DFT results

crystal	space group	method	remark	net magnetization [μB/atom]
tetragonal CaTe3O8	P42/m	r2SCAN	-	0.00
pseudowollastonite-type SrGeO3	-	r²SCANh	-	0.00
monoclinic Sb2TeS2	C2/m	r²SCAN+rVV10	-	0.00
L11 PdPt	R-3m	r2SCAN	the magnetic order is undecided	0.37
triclinic Zn3V2O8	P-1	r²SCAN+U	-	0.00
orthorhombic MgAu2Ga2	Pmmn	r²SCAN+rVV10	-	0.00
Ba3DyRuIrO9	P63mc	r2SCAN	4f moments left out	0.00
Ruddlesden-Popper Sr4Fe3O10	-	r²SCAN+U	the magnetic order is undecided	0.71